Calculated properties

r2SCAN predicts that Pt12CuIn3 in #123 has a minimum Pt–Cu interatomic distance of 2.72 angstrom, a dNN(Pt–Pt) of 2.72 angstrom and a minimum Pt–In interatomic distance of 2.82 angstrom.
r2SCAN gives TiFe14Al in #65 a dNN(Fe–Fe) of 2.44 angstrom, a minimum Fe–Al interatomic distance of 2.50 angstrom and a minimum Ti–Fe interatomic distance of 2.50 angstrom.
r²SCAN+rVV10 gives Y6RhSb2 in #189 a minimum Y–Rh interatomic distance of 2.87 angstrom and a minimum Y–Sb interatomic distance of 3.20 angstrom.
r2SCAN predicts that YIr2Ge2 in #129 has a minimum Ir–Ge interatomic distance of 2.40 angstrom and a minimum Y–Ir interatomic distance of 3.20 angstrom.
r²SCAN+rVV10 predicts that Fr2Se2 in #71 has a dNN(Se–Se) of 2.39 angstrom and a minimum Fr–Se interatomic distance of 3.68 angstrom.
r2SCAN gives Zn3In2O6 in #160 a minimum Zn–O interatomic distance of 1.94 angstrom and a minimum In–O interatomic distance of 1.97 angstrom.
r2SCAN predicts that Y4ZnAl12 in #229 has a minimum Zn–Al interatomic distance of 2.64 angstrom, a dNN(Al–Al) of 2.75 angstrom and a minimum Y–Al interatomic distance of 3.06 angstrom.
r2SCAN predicts that CsSiH5 in Imma has a minimum Si–H interatomic distance of 1.54 angstrom and a minimum Cs–H interatomic distance of 2.95 angstrom.
r2SCAN gives Li5InSe4 in #59 a minimum Li–Se interatomic distance of 2.52 angstrom and a minimum In–Se interatomic distance of 2.57 angstrom.
r²SCAN+rVV10 predicts that Rb2CoTiS4 in #70 has a minimum Ti–S interatomic distance of 2.26 angstrom, a minimum Co–S interatomic distance of 2.28 angstrom and a minimum Rb–S interatomic distance of 3.47 angstrom.
r2SCAN predicts that Y3MgRu2 in P4/mmm has a minimum Y–Ru interatomic distance of 2.88 angstrom and a dNN(Mg–Mg) of 3.43 angstrom.
r2SCAN predicts that Zr2Pd9Sn in P4/mmm has a minimum Zr–Pd interatomic distance of 2.80 angstrom, a dNN(Pd–Pd) of 2.81 angstrom and a minimum Pd–Sn interatomic distance of 2.83 angstrom.
r2SCAN gives Mn2WSi in #225 a minimum Mn–Si interatomic distance of 2.49 angstrom and a minimum Mn–W interatomic distance of 2.49 angstrom.
r2SCAN predicts that NbWMoCr in #216 has a minimum Nb–Cr interatomic distance of 2.70 angstrom and a minimum W–Mo interatomic distance of 2.70 angstrom.
r²SCAN+rVV10 predicts that Na2BaVSe4 in #121 has a minimum V–Se interatomic distance of 2.35 angstrom, a minimum Na–Se interatomic distance of 2.81 angstrom and a minimum Ba–Se interatomic distance of 3.41 angstrom.
r2SCAN gives Mg2RuSi2 in C2/m a minimum Ru–Si interatomic distance of 2.34 angstrom, a dNN(Si–Si) of 2.35 angstrom and a minimum Mg–Si interatomic distance of 2.77 angstrom.